DFT results

an O vacancy with added N near the interface of amorphous Al2O3 on amorphous InGaZn4O7, 0.2 Å into the amorphous InGaZn4O7 from interface 2 / HSE06 (remark: one site in one model; a metastable level; the glass itself may hold the carrier; includes a wider rearrangement of the stack; this method missed its lab check) / (+3/+2) charge transition level above the a-InGaZn4O7 VBM: 2.19 eV